DFT results

tungsten (W) (space group Im-3m), randomly distributed Ti_W substitutional defects, 6.0 for every 100 atomic sites of the perfect crystal / PBEsol / shortest distance from Ti to the nearest Ti 2.73 Å / shortest distance from Ti to the nearest W 2.71 Å / shortest distance from W to the nearest W 2.69 Å